SOGGA gives FeCo4Sb4 (I4/m) (remark: doubtful: it includes the strain energy of another functional's geometry) a formation energy referenced to the I4/m phases of Fe5Sb4 and Co5Sb4 of -39.65 meV/atom.